DFT results

Re2NbZr in P4/mmm, No. 123, +3.38% [100]/[001] shear strain; r2SCAN; mean distance to the nearest neighbour 2.755 Å; shortest distance from Zr to its first shell of neighbours 2.817 Å; longest distance from Zr to its first shell of neighbours 2.881 Å
NiCoGeSi3 in R3m, No. 160, +1.6% uniaxial deformation along [0001], cell otherwise fixed; r2SCAN; mean distance to the nearest neighbour 2.318 Å; shortest distance from Ni to its first shell of neighbours 2.356 Å; longest distance from Ni to its first shell of neighbours 2.520 Å
ZnCu2GeS3Te in Cm, No. 8, +3% [001]/[010] shear strain; HSE06; mean distance to the nearest neighbour 2.326 Å; shortest distance from Cu to its first shell of neighbours 2.316 Å; longest distance from Cu to its first shell of neighbours 2.584 Å
Al5GaN3As3 in P3m1, No. 156, lattice fixed to that of GaAl5N3P3; r2SCAN; mean distance to the nearest neighbour 2.028 Å; mean distance from the As site to its 4 nearest neighbours 2.305 Å
ordered PbCdS1.5Se0.5 in R-3m, No. 166, +2.4% [1-100]/[0001] shear strain; HSE06; mean distance to the nearest neighbour 2.829 Å; shortest distance from S to its first shell of neighbours 2.741 Å; longest distance from S to its first shell of neighbours 2.967 Å
IrRu2Sc3 in P4/mmm, No. 123, lattice fixed to that of Sc3Ru2Ni; r2SCAN; mean distance to the nearest neighbour 2.745 Å; mean distance from the Ir site to its 14 nearest neighbours 2.948 Å
ordered Zn0.5Cd0.5At2 in P222_1, No. 17, +5.4% [010]/[001] shear strain; HSE06; mean distance to the nearest neighbour 2.786 Å; shortest distance from Cd to its first shell of neighbours 2.894 Å; longest distance from Cd to its first shell of neighbours 2.908 Å
InSc2YN4 in I4/mmm, No. 139, +2% uniaxial deformation along [110], cell otherwise fixed; r2SCAN; mean distance to the nearest neighbour 2.314 Å; shortest distance from Sc to its first shell of neighbours 2.317 Å; longest distance from Sc to its first shell of neighbours 2.360 Å